Calculated properties

Se3SnSr2 (space group P-3m1) was studied in DFT-PBEsol, where its bulk modulus B_0 equals 48 GPa.
Within PET-OMAD-S (machine-learned potential), Co2AlSi2 (space group P-3m1) is found to have a bulk modulus B_0 of 179 GPa.
Within DFT-PBEsol, As2BaMgSr (space group Cmc21) is found to have a bulk modulus B_0 of 40 GPa.
Cl6CsNa2Sc (space group R3) was studied in DFT-PBEsol, where its bulk modulus B_0 equals 16 GPa.
In8Ni3Pd (space group Pm-3m) was studied in MACE-MPA-0 (machine-learned potential), where its bulk modulus B_0 equals 69 GPa.
Within DFT-PBEsol, Ba2Cd2OP2 (space group I4/mmm) is found to have a bulk modulus B_0 of 51 GPa.
Within SevenNet-l3i5 (machine-learned potential), La2O6PbSr (space group R-3) is found to have a bulk modulus B_0 of 72 GPa.
Within BEEF-vdW, In2Se4Sr (space group I422) is found to have a bulk modulus B_0 of 25 GPa.
HfGe3S2Se6 (space group Pm) was studied in rVV10, where its bulk modulus B_0 equals 28 GPa.
MgZrAg (space group P4/nmm) was studied in EAM (force field) (remark: doubtful: it relaxed to a cell whose proportions differ from the given one's by over 8%), where its bulk modulus B_0 equals 68 GPa.
AgInS4Sn (space group I-4) was studied in PET-OMat-S (machine-learned potential), where its bulk modulus B_0 equals 26 GPa.
Within DFT-PBEsol, LaO4Sb (space group I41/a) is found to have a bulk modulus B_0 of 121 GPa.
Within PET-MAD-S 1.6 (machine-learned potential), As4Ga4InP (space group Imm2) is found to have a bulk modulus B_0 of 64 GPa.
Ge2HfNb2Ta (space group I4mm) was studied in DFT-HSE06, where its bulk modulus B_0 equals 178 GPa.
Co3CuNb2 (space group R-3m) was studied in DFT-r2SCAN (remark: doubtful: the cells may be in different spin or electronic states, so their differences needn't come from the stated change), where its bulk modulus B_0 equals 237 GPa.
Au2Ca2CoNiP4 (space group C222) was studied in DFT-PBEsol (remark: doubtful: the cell isn't fully relaxed), where its bulk modulus B_0 equals 112 GPa.
Pd5Sn (space group R32) was studied in DFT-PBEsol, where its bulk modulus B_0 equals 188 GPa.
ordered Ti0.5Hf0.5Ga3 (space group P4/mmm) was studied in DFT-PBEsol, where its bulk modulus B_0 equals 107 GPa.
Within DFT-HSE06, AuMgPdZr (space group F-43m) is found to have a bulk modulus B_0 of 126 GPa.
Al5As2N3 (space group Cm) was studied in MACE-MPA-0 (machine-learned potential) (remark: doubtful: it relaxed to a cell whose proportions differ from the given one's by over 8%), where its bulk modulus B_0 equals 130 GPa.
VNiIrPt (space group Pmmm) was studied in DFT-PBEsol, where its bulk modulus B_0 equals 287 GPa.
Within PET-MAD-S 1.6 (machine-learned potential), CdFr2Te2 (space group Ibam) is found to have a bulk modulus B_0 of 14 GPa.
As4BeGe2Zn (space group I-42m) was studied in PET-OMAD-S (machine-learned potential), where its bulk modulus B_0 equals 67 GPa.
Within DFT-PBEsol, KO2RbZn (space group I4mm) is found to have a bulk modulus B_0 of 31 GPa.